{"compound": "Co3Ni5Si8 (cobalt nickel silicide)", "space_group": "Pm", "system": "+1% [001] uniaxial strain", "method": "SevenNet-l3i5 (machine-learned potential)", "elastic strain energy [meV atom⁻¹]": 0.293, "uniaxial stress (+ tensile, − compressive) [GPa]": 0.794}
{"compound": "Hf2SeTe3", "space_group": "P3m1", "method": "r2SCAN+rVV10", "mean atomic volume [Å3/atom]": 30}